With DFT-PBEsol, we obtain for B1 Er1 Fe4 (P6/mmm, No. 191) an electronic mean free path λ at room temperature weighted by contribution to the current of 6.3 nm and a spin polarisation of the current towards the majority spin of 71 %.
Calculations on chalcopyrite AgInTe2 with r2SCAN+rVV10 yield a pressure coefficient of the highest-frequency mode of 5.9 cm-1/GPa, a γi of the highest-frequency mode of 1.60, a minimum phonon Gruneisen parameter with a low-frequency cutoff of 50 cm-1 of -1.2 and a bulk modulus of 45 GPa. In the lab, it shows a bulk modulus of 29.6 GPa (chalcopyrite).
With r2SCAN with spin–orbit coupling, we obtain for Al1 Sc1 Se5 Sr2 (Cmc21, No. 36) a thermopower S (undoped, a direction, 900 K) of -706 uV/K, a Seebeck tensor component Sbb at 900 K without doping of 847 uV/K and a thermopower S (undoped, c direction, 900 K) of -548 uV/K.
Calculations on free holes in Ag2 Au1 P1 S4 (Fmm2, No. 42) with HSE06 with spin–orbit coupling yield a Seebeck coefficient S at T = 600 K and doping concentration 1e+18 cm⁻³ of 664 uV/K, a Seebeck coefficient S at T = 600 K and doping concentration 1e+19 cm⁻³ of 468 uV/K, a Seebeck coefficient S at T = 600 K and doping concentration 1e+20 cm⁻³ of 281 uV/K and a Seebeck coefficient S at T = 600 K and doping concentration 1e+21 cm⁻³ of 132 uV/K.